Calculated properties

| Formula | Symmetry | Functional | Result |
|---|---|---|---|
| Sr₂CaUAs₄ | P2/m | r2SCAN+rVV10 | V_zz at the Ca nucleus 0.96 ×10²¹ V/m²; calcium electric field gradient (EFG) asymmetry parameter 0.58; modulus of the calcium nuclear quadrupole coupling e²Qq/h 0.945 MHz; highest pure quadrupole resonance frequency of calcium 0.195 MHz |
| YAu₂Zn₂Ga₂ | R3̄m | r2SCAN | V_zz at the Ga nucleus 1.91 ×10²¹ V/m²; gallium electric field gradient (EFG) asymmetry parameter 0.00; modulus of the gallium nuclear quadrupole coupling e²Qq/h 7.92 MHz; highest pure quadrupole resonance frequency of gallium 3.96 MHz |
| Rb₆HgO₂ | P3̄1m | r2SCAN+rVV10 | V_zz at the Rb nucleus 9.26 ×10²¹ V/m²; rubidium electric field gradient (EFG) asymmetry parameter 0.42; modulus of the rubidium nuclear quadrupole coupling e²Qq/h 29.9 MHz; highest pure quadrupole resonance frequency of rubidium 15.4 MHz; V_zz at the O nucleus -0.54 ×10²¹ V/m²; oxygen electric field gradient (EFG) asymmetry parameter 0.00 |
| BiRhS | P2₁3 | r2SCAN | V_zz at the S nucleus 1.31 ×10²¹ V/m²; sulfur electric field gradient (EFG) asymmetry parameter 0.00; modulus of the sulfur nuclear quadrupole coupling e²Qq/h 2.20 MHz; highest pure quadrupole resonance frequency of sulfur 1.10 MHz |
| Rb₂TlLaBr₆ | P2₁/c | r2SCAN+rVV10 | V_zz at the Rb nucleus -1.84 ×10²¹ V/m²; rubidium electric field gradient (EFG) asymmetry parameter 0.78; modulus of the rubidium nuclear quadrupole coupling e²Qq/h 5.93 MHz; highest pure quadrupole resonance frequency of rubidium 3.25 MHz; V_zz at the Tl nucleus 4.08 ×10²¹ V/m²; thallium electric field gradient (EFG) asymmetry parameter 0.67 |
| LaMg₉Ni₃ | C2/m | r2SCAN | V_zz at the La nucleus 6.98 ×10²¹ V/m²; lanthanum electric field gradient (EFG) asymmetry parameter 0.03; modulus of the lanthanum nuclear quadrupole coupling e²Qq/h 34.8 MHz; highest pure quadrupole resonance frequency of lanthanum 7.45 MHz |
| NbMoTe₄ | C2/m | r2SCAN+rVV10 | V_zz at the Nb nucleus -8.79 ×10²¹ V/m²; niobium electric field gradient (EFG) asymmetry parameter 0.33; modulus of the niobium nuclear quadrupole coupling e²Qq/h 68.0 MHz; highest pure quadrupole resonance frequency of niobium 11.2 MHz; V_zz at the Mo nucleus -7.73 ×10²¹ V/m²; molybdenum electric field gradient (EFG) asymmetry parameter 0.15 |
| Pt2AgZn3 | P4/mmm | r2SCAN | V_zz at the Ag nucleus 4.23 ×10²¹ V/m²; silver electric field gradient (EFG) asymmetry parameter 0.00 |
| GeICl | Pnma | r2SCAN+rVV10 | V_zz at the Ge nucleus -7.20 ×10²¹ V/m²; germanium electric field gradient (EFG) asymmetry parameter 0.16; modulus of the germanium nuclear quadrupole coupling e²Qq/h 34.1 MHz; highest pure quadrupole resonance frequency of germanium 5.68 MHz; V_zz at the I nucleus -42.8 ×10²¹ V/m²; iodine electric field gradient (EFG) asymmetry parameter 0.20 |
| ordered ScPd₂Ga₀.₅Al₀.₅ | P4/mmm | r2SCAN | V_zz at the Pd nucleus 0.02 ×10²¹ V/m²; V_zz at the Ga nucleus 0.14 ×10²¹ V/m²; gallium electric field gradient (EFG) asymmetry parameter 0.00; modulus of the gallium nuclear quadrupole coupling e²Qq/h 0.567 MHz; highest pure quadrupole resonance frequency of gallium 0.284 MHz; V_zz at the Al nucleus -0.03 ×10²¹ V/m² |
| PaMn2Si2C | P4/mmm | r2SCAN | V_zz at the C nucleus 0.06 ×10²¹ V/m²; carbon electric field gradient (EFG) asymmetry parameter 0.71 |
| (C₆H₁₀N₂)Cl₂ | P1̄ | r2SCAN+rVV10 | V_zz at the N nucleus 2.47 ×10²¹ V/m²; nitrogen electric field gradient (EFG) asymmetry parameter 0.05; modulus of the nitrogen nuclear quadrupole coupling e²Qq/h 1.22 MHz; highest pure quadrupole resonance frequency of nitrogen 0.932 MHz; V_zz at the Cl nucleus -2.76 ×10²¹ V/m²; chlorine electric field gradient (EFG) asymmetry parameter 0.79 |
| Cs₃ClF₂ | P3̄m1 | r2SCAN+rVV10 | V_zz at the Cl nucleus 1.02 ×10²¹ V/m²; chlorine electric field gradient (EFG) asymmetry parameter 0.00; modulus of the chlorine nuclear quadrupole coupling e²Qq/h 2.01 MHz; highest pure quadrupole resonance frequency of chlorine 1.00 MHz; V_zz at the F nucleus -0.017 ×10²¹ V/m²; fluorine electric field gradient (EFG) asymmetry parameter 0.00 |
| Ca₂MgScSe₄ | P2/m | r2SCAN | V_zz at the Mg nucleus 0.19 ×10²¹ V/m²; magnesium electric field gradient (EFG) asymmetry parameter 0.63; modulus of the magnesium nuclear quadrupole coupling e²Qq/h 0.920 MHz; highest pure quadrupole resonance frequency of magnesium 0.259 MHz; V_zz at the Sc nucleus 0.62 ×10²¹ V/m²; scandium electric field gradient (EFG) asymmetry parameter 0.62 |
| ordered Ni₇Ga₀.₅Al₀.₅ | P4/mmm | r2SCAN | V_zz at the Ga nucleus -0.21 ×10²¹ V/m²; gallium electric field gradient (EFG) asymmetry parameter 0.00; modulus of the gallium nuclear quadrupole coupling e²Qq/h 0.875 MHz; highest pure quadrupole resonance frequency of gallium 0.437 MHz; V_zz at the Al nucleus -0.14 ×10²¹ V/m²; aluminum electric field gradient (EFG) asymmetry parameter 0.00 |
| orthorhombic LaInO₃ | - | r2SCAN | V_zz at the La nucleus -13.8 ×10²¹ V/m²; lanthanum electric field gradient (EFG) asymmetry parameter 0.28; modulus of the lanthanum nuclear quadrupole coupling e²Qq/h 68.6 MHz; highest pure quadrupole resonance frequency of lanthanum 14.6 MHz; V_zz at the In nucleus 2.06 ×10²¹ V/m²; indium electric field gradient (EFG) asymmetry parameter 0.82 |
| ScHf5Ru4 | P4/mmm | r2SCAN | V_zz at the Sc nucleus 1.95 ×10²¹ V/m²; scandium electric field gradient (EFG) asymmetry parameter 0.00; modulus of the scandium nuclear quadrupole coupling e²Qq/h 10.4 MHz; highest pure quadrupole resonance frequency of scandium 2.22 MHz |
| Al₄SnS₇ | Pc | r2SCAN | V_zz at the Sn nucleus -14.4 ×10²¹ V/m²; tin electric field gradient (EFG) asymmetry parameter 0.55 |
| RhPd₃ | Pm3̄m | r2SCAN | V_zz at the Rh nucleus 0.00 ×10²¹ V/m²; V_zz at the Pd nucleus -0.95 ×10²¹ V/m²; palladium electric field gradient (EFG) asymmetry parameter 0.00; modulus of the palladium nuclear quadrupole coupling e²Qq/h 15.1 MHz; highest pure quadrupole resonance frequency of palladium 4.54 MHz |
| Ag₇BiSe₆ | R3 | r2SCAN | V_zz at the Bi nucleus -2.92 ×10²¹ V/m²; bismuth electric field gradient (EFG) asymmetry parameter 0.00; modulus of the bismuth nuclear quadrupole coupling e²Qq/h 29.8 MHz; highest pure quadrupole resonance frequency of bismuth 4.96 MHz |
| LaNi2Sn2 | P21/m | r2SCAN | V_zz at the La nucleus 3.99 ×10²¹ V/m²; lanthanum electric field gradient (EFG) asymmetry parameter 0.06; modulus of the lanthanum nuclear quadrupole coupling e²Qq/h 19.9 MHz; highest pure quadrupole resonance frequency of lanthanum 4.26 MHz |
| YAg₂AsSe₄ | P2/m | r2SCAN | V_zz at the Y nucleus 2.51 ×10²¹ V/m²; yttrium electric field gradient (EFG) asymmetry parameter 0.08; V_zz at the As nucleus -2.39 ×10²¹ V/m²; arsenic electric field gradient (EFG) asymmetry parameter 0.19; modulus of the arsenic nuclear quadrupole coupling e²Qq/h 18.0 MHz; highest pure quadrupole resonance frequency of arsenic 9.05 MHz |
| Sc₂NbAlB₈ | P6/mmm | r2SCAN | V_zz at the Sc nucleus 1.73 ×10²¹ V/m²; scandium electric field gradient (EFG) asymmetry parameter 0.00; modulus of the scandium nuclear quadrupole coupling e²Qq/h 9.19 MHz; highest pure quadrupole resonance frequency of scandium 1.97 MHz; V_zz at the Nb nucleus 2.52 ×10²¹ V/m²; niobium electric field gradient (EFG) asymmetry parameter 0.00 |
| ThFeAsN | P4/nmm | r2SCAN | V_zz at the Th nucleus 25.5 ×10²¹ V/m²; thorium electric field gradient (EFG) asymmetry parameter 0.15; modulus of the thorium nuclear quadrupole coupling e²Qq/h 1916 MHz; highest pure quadrupole resonance frequency of thorium 572 MHz; V_zz at the Fe nucleus 2.06 ×10²¹ V/m²; iron electric field gradient (EFG) asymmetry parameter 0.45 |